First-principles data

1. YZr2N3 in I4/mmm, (001)-plane biaxial strain: +1%: SevenNet-0 (machine-learned potential) energy relative to the unstrained cell 3.756 meV/atom, mean in-plane stress, positive in tension 4.537 GPa
2. C54 RuAl2, +1.5% strain along the [010] axis, no transverse cell relaxation: r2SCAN energy relative to the unstrained cell 3.195 meV/atom, uniaxial stress, positive in tension 4.853 GPa
3. Ti4Ta4SiGe3 in Amm2, (100)-plane biaxial strain: +1.2%: MACE-MPA-0 (machine-learned potential) energy relative to the unstrained cell 5.375 meV/atom, mean in-plane stress, positive in tension 4.089 GPa
4. BSeCl in Amm2, +1% uniaxial strain along [010]: r2SCAN+rVV10 energy relative to the unstrained cell 0.067 meV/atom, uniaxial stress, positive in tension 0.160 GPa
5. Ca2ThS4 in Cmmm, uniaxial strain ε = -1.5% along [001]: MS-PBEl energy relative to the unstrained cell 1.893 meV/atom, uniaxial stress, positive in tension -1.377 GPa
6. GaAl2B2N5 in R3m, -0.75% biaxial strain in the (0001) plane: PET-OMat-S (machine-learned potential) energy relative to the unstrained cell 1.720 meV/atom, mean in-plane stress, positive in tension -3.997 GPa
7. MgZnO2 in R3m, -1.5% uniaxial strain along [11-20]: PET-OMat-S+D3(BJ) (machine-learned potential) energy relative to the unstrained cell 1.039 meV/atom, uniaxial stress, positive in tension -1.897 GPa
8. rhombohedral LaAlO3 in R-3c, -4.5% biaxial strain in the (0001) plane: r2SCAN+D3(BJ)-ATM energy relative to the unstrained cell 71.19 meV/atom, mean in-plane stress, positive in tension -25.78 GPa